DFT results

1. Si(100)-(2×1), with one Cl on each dimer atom, etch step (*Si)2(*SiCl)SiCl + HCl(g) → (*Si)(*SiCl)SiCl2 + *SiH (HCl breaking the Si-Si back bond), 1.18 nm² cell: transition-state theory on ωB97M-V//r2SCAN+rVV10 (remark: r2SCAN+rVV10 missed its lab check on barriers) log10 of the gas-surface reaction rate per open site in s⁻¹ at 1 Torr and 25 °C, gas phase as the initial state -24.7, log10 of the gas-surface reaction rate per open site in s⁻¹ at 1 Torr and 250 °C, gas phase as the initial state -12.9, log10 of the gas-surface reaction rate per open site in s⁻¹ at 1 Torr and 600 °C, gas phase as the initial state -6.5, log10 of the first-order rate constant in s⁻¹ for reaction of the adsorbed reactant at 25 °C -18.4